Crystal	Space group	Theory	Remark	Formation energy [eV per atom]
InSi3C3N	Pm, monoclinic	PET-OMat-S (machine-learned potential)	-	-0.16
ordered HgS0.2Se0.4Te0.4	R3m, rhombohedral	PBEsol	-	-0.16
ZnVGe	P4/nmm, tetragonal	optPBE-vdW	-	-0.12
ordered PbSnSeTe0.5S0.5	Pmm2, orthorhombic	PBEsol+SOC	doubtful: it includes the strain energy of another functional's geometry	-0.39
CaHfSb	P4/nmm	OFR2	-	-0.74
YRhPO	P4/nmm, tetragonal	SevenNet-l3i5 (machine-learned potential)	-	-1.67
PtAuAg2	P4mm	r2SCAN	-	-0.02
CdPb5Se6	C2/m, monoclinic	MACE-MPA-0 (machine-learned potential)	-	-0.55
ZrV3In2C2	P3m1, trigonal	HSE06	doubtful: it includes the strain energy of another functional's geometry	-0.50
AuPS2	Cm, monoclinic	rev-vdW-DF2	-	-0.17
HfZr4TiN6	P4mm	r2SCAN	-	-1.91
Ti7In	Fm-3m, cubic	HSE06	doubtful: it includes the strain energy of another functional's geometry	0.02